r2SCAN run on CaBeSi2N4 (I-4) finished: average electron effective mass = 0.78 m_0
MACE-MPA-0 (machine-learned potential) run on LiFeF4 (Cmmm) finished: bulk modulus K = 36 GPa
r2SCAN run on ordered Mg₀.₂Zn₀.₈S₀.₈Se₀.₂ (R3m, rhombohedral) (remark: doubtful) finished: c-axis lattice thermal conductivity at 300 K = 10.81 W/(m K)
SevenNet-l3i5 (machine-learned potential) run on CsSSbTe (R3m, rhombohedral) finished: ΔEf = -0.6 eV per atom
PBEsol run on AgH₆IrK₂ (P3̄m1, trigonal) finished: C33 = 148.1 GPa, C44 = 2.94 GPa, Poisson's ratio (Voigt–Reuss–Hill average) = 0.293
PET-OMAD-S+D3(BJ) (machine-learned potential) run on NiAs-type MgSe finished: volume per atom = 19 Å³/atom
r2SCAN run on Ba₂HfS₂Se₂ (I4/mmm, tetragonal), under biaxial strain of +2.4% in the (001) plane, other dimensions fixed finished: lowest ω_opt(Γ) (< 0 if imaginary) = 52.47 cm⁻¹
r2SCAN run on Ag₂Cl₆GePb (R3, rhombohedral) finished: average electron effective mass = 0.94 m_0